DFT results

DFT (PBEsol) run on W_5 on clean rutile TiO₂(110), adsorption only, no surface reaction (remark: the same calculation in r2SCAN+rVV10 missed its lab check; depends on the slab's thickness; the flat form isn't level) finished: energy of the heaped or upright form less the flat-lying form = -1.94 eV
HSE06+D3(BJ)//r²SCAN+rVV10 run on Nb_4 cluster on the clean wurtzite ZnO(10-10) surface, adsorption only, no surface reaction (remark: the same calculation in r2SCAN+rVV10 missed its lab check; rests on an intact structure that is metastable against reacting with the surface; the program warned about an electronic state; the flat form isn't level) finished: energy of the heaped or upright form less the flat-lying form = 1.01 eV
HSE06+D3(BJ)//r²SCAN+rVV10 run on a 4-atom Zn cluster on Si(111), with one CH3 on each top Si atom, unreacted with the surface (remark: the same calculation in r2SCAN+rVV10 missed its lab check) finished: energy of the heaped or upright form less the flat-lying form = -0.32 eV
DFT (PBEsol) run on 4-atom Mg cluster on bare β-Mo₂N(001), adsorption only, no surface reaction (remark: the same calculation in r2SCAN+rVV10 missed its lab check; a larger cell may hold a lower, longer shape; the heaped form may be barely stable, or a saddle) finished: energy of the heaped or upright form less the flat-lying form = 1.99 eV